h-BN-like Al0.75Sc0.25N with 6.25% Hf and 2.08% compensating vacancies on the cation sublattice, constrained to be planar (wz (0001) in-plane lattice, ε∥ = +2%, 1 SQS, Al32Sc12Hf3N48) was studied in r2SCAN+rVV10, where its average QTAIM atomic charge of Al equals 2.52 e, its average QTAIM atomic charge of Sc equals 1.87 e, its average QTAIM atomic charge of Hf equals 2.34 e and its average QTAIM atomic charge of N equals -2.29 e.

Within r2SCAN+rVV10, AlN with dual cation substitution by Mg (8.33%) and Ti (8.33%) in the layered-hexagonal (h-BN-type) phase, layers held planar (wz (0001) in-plane lattice, ε∥ = -1%, 1 SQS, Al40Mg4Ti4N48) is found to have an average QTAIM atomic charge of Al of 2.52 e, an average QTAIM atomic charge of Mg of 1.69 e, an average QTAIM atomic charge of Ti of 2.04 e and an average QTAIM atomic charge of N of -2.42 e.

Within r2SCAN+rVV10, h-BN-like AlN with 6.25% Hf and 2.08% compensating vacancies on the cation sublattice, constrained to be planar (wz (0001) in-plane lattice, ε∥ = +2%, 1 SQS, Al44Hf3N48) is found to have an average QTAIM atomic charge of Al of 2.52 e, an average QTAIM atomic charge of Hf of 2.34 e and an average QTAIM atomic charge of N of -2.46 e.

Within r2SCAN+rVV10, Al0.67Sc0.33N with dual cation substitution by Ca (4.17%) and Ti (4.17%) in the layered-hexagonal (h-BN-type) phase, layers held planar (fully relaxed, single Al28Sc16Ti2Ca2N48 SQS) is found to have an average QTAIM atomic charge of Al of 2.51 e, an average QTAIM atomic charge of Sc of 1.88 e, an average QTAIM atomic charge of Ti of 2.06 e, an average QTAIM atomic charge of Ca of 1.39 e and an average QTAIM atomic charge of N of -2.23 e.

aluminum and tantalum co-doped Hf0.5Zr0.5O2, antipolar orthorhombic phase (Pbca), at 6.25% and 6.25% of cation sites, respectively (εxx = εyy = +2% referred to the polar phase's (001) plane, this phase's own lowest-energy orientation, one SQS realization, Hf14Zr14Al2Ta2O64) was studied in r2SCAN+rVV10, where its average QTAIM atomic charge of Al equals 2.59 e, its average QTAIM atomic charge of Hf equals 2.73 e, its average QTAIM atomic charge of Zr equals 2.69 e, its average QTAIM atomic charge of Ta equals 3.04 e and its average QTAIM atomic charge of O equals -1.36 e.

Within r2SCAN+rVV10, AlN with dual cation substitution by Be (8.33%) and Ti (8.33%) in the layered-hexagonal (h-BN-type) phase, layers held planar (fully relaxed, single Al40Be4Ti4N48 SQS) is found to have an average QTAIM atomic charge of Al of 2.53 e, an average QTAIM atomic charge of Be of 1.75 e, an average QTAIM atomic charge of Ti of 2.06 e and an average QTAIM atomic charge of N of -2.42 e.

Al0.67Sc0.33N with dual cation substitution by Ca (8.33%) and Hf (8.33%) in the layered-hexagonal (h-BN-type) phase, layers held planar (fully relaxed, single Al24Sc16Hf4Ca4N48 SQS) was studied in r2SCAN+rVV10, where its average QTAIM atomic charge of Al equals 2.50 e, its average QTAIM atomic charge of Sc equals 1.88 e, its average QTAIM atomic charge of Hf equals 2.34 e, its average QTAIM atomic charge of Ca equals 1.40 e and its average QTAIM atomic charge of N equals -2.19 e.

tetragonal P42/nmc HfO2 with Al and V substituting 9.38% and 9.38% of the cations, respectively (fully relaxed, single Hf26Al3V3O64 SQS) was studied in r2SCAN+rVV10 (remark: the tetragonal cell is distorted, and is tetragonal only on average), where its average QTAIM atomic charge of Al equals 2.59 e, its average QTAIM atomic charge of Hf equals 2.73 e, its average QTAIM atomic charge of V equals 2.36 e and its average QTAIM atomic charge of O equals -1.34 e.

sphalerite-type AlN with Be and Ti occupying 12.5% and 12.5% of the cation sublattice, respectively (fully relaxed, single Al36Be6Ti6N48 SQS) was studied in r2SCAN+rVV10, where its average QTAIM atomic charge of Al equals 2.49 e, its average QTAIM atomic charge of Ti equals 2.02 e, its average QTAIM atomic charge of Be equals 1.73 e and its average QTAIM atomic charge of N equals -2.34 e.

Within r2SCAN+rVV10, antipolar orthorhombic ZrO2 (Pbca) with 6.25% of the cations replaced by Al and 3.12% of the anions by Cl (fully relaxed, single Zr30Al2O62Cl2 SQS) is found to have an average QTAIM atomic charge of Al of 2.58 e, an average QTAIM atomic charge of Zr of 2.68 e, an average QTAIM atomic charge of O of -1.35 e and an average QTAIM atomic charge of Cl of -0.79 e.

Within r2SCAN+rVV10, rock salt-type Al0.75Sc0.25N:Zn,Hf (2.08% Zn, 2.08% Hf, relative to all cations) (fully relaxed, single Al34Sc12HfZnN48 SQS) is found to have an average QTAIM atomic charge of Al of 2.53 e, an average QTAIM atomic charge of Sc of 1.90 e, an average QTAIM atomic charge of Zn of 1.17 e, an average QTAIM atomic charge of Hf of 2.42 e and an average QTAIM atomic charge of N of -2.34 e.

Within r2SCAN+rVV10, zinc blende Al0.75Sc0.25N with Be on 8.33% of the cation sites and O on 8.33% of the anion sites (stress-free, one quasi-random Al32Sc12Be4N44O4 cell) is found to have an average QTAIM atomic charge of Al of 2.49 e, an average QTAIM atomic charge of Sc of 1.88 e, an average QTAIM atomic charge of Be of 1.74 e, an average QTAIM atomic charge of N of -2.33 e and an average QTAIM atomic charge of O of -1.60 e.

cation-anion co-doped m-Hf0.5Zr0.5O2 (P21/c), Al on 3.12% of cation sites, H on 1.56% of anion sites (fully relaxed, single Zr16Hf15AlO63H SQS) was studied in r2SCAN+rVV10, where its average QTAIM atomic charge of Al equals 2.58 e, its average QTAIM atomic charge of Hf equals 2.72 e, its average QTAIM atomic charge of Zr equals 2.68 e, its average QTAIM atomic charge of O equals -1.36 e and its average QTAIM atomic charge of H equals -0.62 e.